Calculated properties

outward hopping of S atoms at the TiSi(210) surface with Si/Ti termination, axes b < c < a, 1.0 S atoms/nm², from its most stable site up to 2.15 Å deep to that on the surface by rev-vdW-DF2 (remark: not checked against measurements; metastable, as a structure with a displaced host atom lies over 1 eV lower; the saddle leads to a state with a displaced host atom) => overall activation energy (no ZPE) 0.20 eV, ZPE correction to the activation energy -0.02 eV, frequency prefactor evaluated at 300 °C 6.7e+12 s⁻¹
penetration of atomic phosphorus into the silicon-terminated (10-12) surface of TaSi2, P coverage 1.0 atoms/nm², from the most stable surface site to the most stable subsurface site up to 2.15 Å deep by BEEF-vdW on rescaled rev-vdW-DF2 geometries (remark: not checked against measurements) => overall activation energy (no ZPE) 4.44 eV
penetration of atomic fluorine into the scandium-terminated (010) surface of ScSi, axes c < a < b, the most weakly bound atom of an adsorbed layer of 10.3 F atoms/nm² (6 per cell), with the others left on the surface, from its most stable site up to 2.15 Å deep to that 2.15 to 4.3 Å deep by r2SCAN+rVV10 on rescaled rev-vdW-DF2 geometries (remark: not checked against measurements; metastable, as a structure with another adatom moved lies lower; a whole plane shifted sideways, so it may depend on the slab's size; a lower minimum on the outer side makes the barrier from there higher; the saddle leads to a state with a displaced host atom; the saddle leads to a state with another adatom moved) => overall activation energy (no ZPE) 1.27 eV
aminated monoclinic HfO2(001), with 3.8 bridging NH2 and 3.8 bridging OH per nm², etch step *Hf + *OH + HF(g) → *Hf-F + H2O(g) (HF turning OH into H2O), 1.06 nm² cell by rev-vdW-DF2//r2SCAN+rVV10 (remark: not checked against measurements; a higher saddle may lie on the way; other bonds change too; the path doesn't form the gaseous product; the surface is metastable, as it has a lower form) => overall activation barrier including product desorption (maximum energy increase from any state to a subsequent one) 0.27 eV
(10-10) surface of ruthenium carrying 9.8 O per nm² on the terrace, etch step *RuO + *O → RuO2(g) (the Ru is an adatom, and takes O from the terrace), simulation cell with a 0.92 nm² cross-section parallel to the surface by r2SCAN+rVV10 (remark: not checked against measurements; a structure isn't fully relaxed; another form of the site takes a further ligand with no barrier; its electronic state is in doubt; r2SCAN+rVV10's magnetism here may be an artefact; the open-shell product is less sure) => overall activation barrier including product desorption (maximum energy increase from any state to a subsequent one) 3.10 eV
inward P diffusion at Mo(111), 1.9 P/nm², surface → subsurface (2.15–4.3 Å), most stable sites by RPBE on rescaled rev-vdW-DF2 geometries (remark: not checked against measurements; run without spin, though it may be magnetic; the saddle leads to a state with a displaced host atom) => overall activation energy (no ZPE) 5.57 eV
OH-terminated α-Al2O3(0001) with a bridging-OH coverage of 15.3 per nm², reaction O-H* + SiMe3(OEt) → O-SiMe3* + EtOH (first ligand exchange), cell cross-section 1.37 nm² parallel to the surface by rev-vdW-DF2//r2SCAN+rVV10 (remark: r2SCAN+rVV10 missed its lab check on barriers; the path ends above the lowest product, and the step's own rise may be far lower) => effective energy barrier including the desorption step (largest climb from any state to any later state) 2.24 eV